Simulation summary

1. BiGa2In9 (P4/mmm, #123): DFT (r2SCAN) ε″ (interband, 3 eV) 6.4, ε″ (interband, 5 eV) 1.3